## Hf3ZrO8 (space group P-4m2)
HSE06@PBE results
calculated smallest direct gap: 6.423 eV